Calculated properties

r2SCAN meta-GGA predicts that Pca2₁ HfO$_{2}$ with Ce on 12.5% of cation sites, the dopants filling neighbouring cation planes one after another along b (Hf$_{28}$Ce$_{4}$O$_{64}$ simulation cell under stress-free conditions, homogeneous 180° switching with the roles of the ferroelectric and spacer layers reversed) (remark: not checked against measurements; another path to the same state is lower) has a switching barrier of 46.6 meV per formula unit.

HSE06 on r²SCAN+rVV10 geometries predicts that scandium-doped Hf$_{0.5}$Zr$_{0.5}$O$_{2}$ in the polar Pca2_1 phase, Sc on 6.25% of cation sites with compensating V_O on 1.56% of O sites ((111) film, -3% biaxial strain, Hf$_{15}$Zr$_{15}$Sc$_{2}$O$_{63}$ SQS cell, homogeneous polarization switching via the tetragonal phase) (remark: not checked against measurements; probably an upper bound) has a switching barrier of 13.6 meV per formula unit.

r2SCAN meta-GGA gives charge-compensated La/Ce co-doped polar orthorhombic ZrO$_{2}$ (Pca2_1) with La on 6.25% and Ce on 3.12% of cation sites and vacancies on 1.56% of O sites (σ = 0, Zr$_{29}$La$_{2}$CeO$_{63}$ SQS (one configuration), homogeneous P reversal through P4_2/nmc) (remark: not checked against measurements) a switching barrier of 33.8 meV per formula unit, an energy of the reversed state relative to the start, with the dopants left in place of 28.8 meV per formula unit and a spontaneous polarization (half the charge switched along c) of 42.5 μC/cm².

DFT (PBEsol) gives charge-compensated Gd/Sc co-doped polar orthorhombic Hf$_{0.5}$Zr$_{0.5}$O$_{2}$ (Pca2_1) with Gd on 3.12% and Sc on 3.12% of cation sites and vacancies on 1.56% of O sites (zero pressure, single Hf$_{15}$Zr$_{15}$GdScO$_{63}$ SQS realization, uniform (no nucleation or domain walls) switching via Pbcm with through-plane O displacement past the cations) (remark: not checked against measurements) a switching barrier of 148.9 meV per formula unit, an energy of the reversed state relative to the start, with the dopants left in place of -1.1 meV per formula unit and a spontaneous polarization (half the charge switched along c) of 66.8 μC/cm².